Computed values

Crystal & Symmetry & Functional & Remark & Heat of formation [eV/atom] \\
\hline
KTi2CP & P4mm & DFT-PBE & doubtful: it includes the strain energy of another functional's geometry & -0.45 \\
Ba3Si2 & P43212 & PBE+D3 & doubtful: it includes the strain energy of another functional's geometry & -0.34 \\
ordered Sn0.125Si0.375Ge0.5 & I2_12_12_1 & DFT-PBE & - & 0.06 \\
CaNi2Ag & I41/amd & DFT-PBE & - & -0.02 \\